Formula & Space group & Theory & Remark & Magnetization M [Bohr magnetons per atom] \\
\hline
Ag$_{2}$ZrTeO$_{6}$ & C2/m & r²SCAN+rVV10 & - & 0.00 \\
Ca$_{7}$Ge$_{3}$N$_{2}$ & Cmmm & r²SCAN & - & 0.00 \\
CaMoF$_{6}$ & R-3 & r²SCAN+U & the magnetic order is undecided & 0.25 \\
Hf$_{2}$BeSi & P2$_{1}$/m & r²SCAN & - & 0.00 \\
SrCuZn$_{2}$Ge & I4mm & r²SCAN & - & 0.00 \\
Au$_{2}$SnSeS$_{2}$ & Cmc2$_{1}$ & r²SCAN+rVV10 & - & 0.00 \\
Fe$_{5}$B$_{6}$ & Cmmm & r²SCAN & - & 0.83 \\
Sr2AuN & Cmcm & r²SCAN & - & 0.00 \\
Y2IrCu & P21/m & r²SCAN & - & 0.00 \\
Na$_{3}$Ni$_{2}$SbO$_{6}$ & C2/m & r²SCAN+U & - & 0.00 \\
(C$_{4}$H$_{6}$O$_{4}$)(CH$_{4}$ON$_{2}$) & C2/c & r²SCAN+rVV10 & - & 0.00 \\
HT-clinoenstatite MgSiO$_{3}$ & - & r²SCAN & - & 0.00 \\
HgSH & P21/c & r²SCAN+D4 & - & 0.00 \\
Na$_{3}$LaO$_{3}$ & P-31m & r²SCAN & - & 0.00 \\
FeCo10B3 & Fm-3m & r²SCAN & - & 1.24 \\
KMn$_{2}$N$_{2}$ & I4/mmm & r²SCAN & the magnetic order is undecided & 0.00 \\